DFT results

## Sb₄S₃Te₃, 2D form, biaxially strained in plane by +2%
HSEsol results
remark: doubtful
ionisation energy: 6.41 eV

## MnFePt₆ (space group P4/mmm, tetragonal)
GGA-PBEsol results
mean atomic volume: 14.5 Å3/atom

## Mg₂BVO₆ (space group R3, rhombohedral), -4.5% uniaxial deformation along [112̄0]
PET-MAD-S 1.6 (machine-learned potential) results
strain energy per atom: 16.38 meV atom⁻¹
tension-positive uniaxial stress: -12.39 GPa

## magnesium tin nitride (MgSnN₂) (space group P3m1, trigonal), under 16 GPa pressure
RPBE results
remark: without LO-TO splitting
top zone-centre optical mode: 687 cm^-1

## HfVN₂ (space group P6̄, hexagonal)
PET-OMat-S (machine-learned potential) results
mean atomic volume: 11.0 Å3/atom

## GeSnS₃Se (space group P3m1, trigonal), (0001) in-plane biaxial strain of -1.5%
r2SCAN+rVV10 results
mean atomic volume: 21.8 Å3/atom

## Ba2CaMoO6 (space group I4/m)
GGA-PBE results
calculated band gap: 2.21 eV

## In₃PAsSb (space group Cm, monoclinic)
HSEsol results
remark: doubtful: the step to a band edge, which was taken from another method's bands, may not hold here
calculated band gap: 0.00 eV